DFT results

At the HSE06 hybrid DFT level, Cd2AsBr [P3m1] (-0.5% biaxial strain in the (0001) plane) shows a computed band gap of 0.00 eV. At the DFT (PBE) level, TiPbO₂Te [I4mm, No. 107] (at 5 GPa) shows a computed band gap of 0.00 eV. At the DFT (PBE) level, HfCdAs₂O₈ [I-4m2, No. 119] (-1.6% biaxial strain in the (001) plane) shows a computed band gap of 2.78 eV. According to HSE06@PBE, sphalerite (ZnS) (+1% biaxial strain in the (111) plane) has a computed band gap of 3.28 eV. Measurements on unstrained ZnS (sphalerite, F-43m) find a band gap of 3.6 eV (at Γ). At the PBEsol+D3(BJ) level, ordered Cd₀.₇₅Zn₀.₂₅S₀.₅Se₀.₅ [Cmm2, No. 35] shows a computed band gap of 0.79 eV. According to r2SCAN+D3(BJ), GeGa2Te4 [R-3m] has a computed band gap of 0.00 eV. According to HSE06@PBE, GeSi₂N₄ [Cc, No. 9] (-2.25% biaxial strain in the (001) plane) has a computed band gap of 5.11 eV. At the HSE06 hybrid DFT level, AlN (+0.75% shear strain between [0001] and [1-100]) shows a computed band gap of 5.70 eV. Measurements on unstrained AlN (2H, P63mc) find a band gap of 6.2 eV (300 K).